* H adatom on free-standing monolayer h-BN: rev-vdW-DF2 (remark: such values missed their lab check) ε(1+/0) − Ev 1.84 eV, (+1/0) charge transition level relative to the vacuum level -4.13 eV, ε(0/1-) − Ev 1.94 eV, (0/-1) charge transition level relative to the vacuum level -4.03 eV
* monoclinic HfO2, complex formed by F substituting for O and a H interstitial defect, O site in a shell of 3 Hf, mean radius 2.08 Å, charge states +2 and +1 with net moments of 0 μB and 1 μB respectively: r2SCAN meta-GGA (remark: one charge is never the lowest (negative U); the pair isn't bound at some charges; this method missed its lab check) ε(2+/1+) − Ev 4.45 eV, Ec − ε(2+/1+) 0.14 eV